Computed values

| Formula | Symmetry | System | measured | Theory | Remark | Result |
|---|---|---|---|---|---|---|
| Ge grown at 800 °C and doped with Ga to 10^19.92 cm⁻³ | - | - | - | VASP (PBEsol with hybrid band edges) | in holes, at the solubility limit | doping limit in cm⁻³ (log10) 20.58 |
| tetragonal Rh$_3$P$_2$ | P$\bar{4}$m2 | - | - | r2SCAN | - | density ρ 8.87 g cm⁻³; signed distance to the hull of all other phases (positive above) 67 meV atom⁻¹; atomization energy per atom 5.38 eV atom⁻¹; N(E$_F$) 0.44 per eV per atom |
| rhodium on the (0001) face of ruthenium (temperature 45 °C, pressure 100 Pa) | - | - | - | Our DFT code (PBE) | counted from water less hydrogen | O adsorbate energy 0.69 eV |
| Ba2CuO2Br | R-3m | - | - | r2SCAN | - | high-frequency dielectric constant ε$_∞$ (r2SCAN) 3.61 |
| rhombohedral TaBaN$_2$ | R$\bar{3}$m | - | - | PBE | - | E$_{form}$ -0.9 eV atom⁻¹ |
| Zr2GaC | P63/mmc | (0001) surface | - | r2SCAN+rVV10 | - | surface energy per unit area 2.2 J m⁻² |
| CaBe2Ge2-type Pt$_2$BaAs$_2$ | - | (100) slab | - | r2SCAN | - | surface energy per unit area 0.6 J m⁻² |
| orthorhombic Ga$_2$CoMg | Pnma | - | - | r2SCAN | - | atomic volume 15 Å³/atom |
| Rh(111) surface under −2% strain | - | - | - | RPBE with the computational hydrogen electrode | - | overpotential η of oxygen reduction 1.09 V |
| β-HfNBr | - | - | - | r2SCAN+D4 | - | density ρ 8.12 g cm⁻³; signed distance to the hull of all other phases (positive above) -153 meV atom⁻¹ |
| orthorhombic AgCsBr$_2$ | Cmcm | - | - | r2SCAN+rVV10 | - | magnetic moment 0.0 μB per atom |
| Si: silicon with 2 N, 1 Si and 1 H added, in charge state +1, structure b84988 | - | - | - | Our DFT code (PBEsol) | - | relative energy (starting structure = 0) -1.22 eV |
| hexagonal AlInO$_3$ | P6$_3$/mmc | - | - | r2SCAN | - | atomic volume 11 Å³/atom |
| AgGaP2S6 | C2 | - | - | HSE06 | - | computed lowest direct bandgap 2.26 eV |
| 1 µm of Al2In2As3Sb, doped to 1e15 cm⁻³ | - | - | - | PBEsol | - | energy relative to the phase-separated binaries 56.6 meV atom⁻¹ |
| 3R-WS$_2$ | - | - | density = 7.73 g/cm³ (3R); WS2 (P63/mmc): cohesive energy = 5.71 eV per atom (heats of formation) | r2SCAN+rVV10 | - | density ρ 7.58 g cm⁻³; signed distance to the hull of all other phases (positive above) -915 meV atom⁻¹; atomization energy per atom 5.77 eV atom⁻¹ |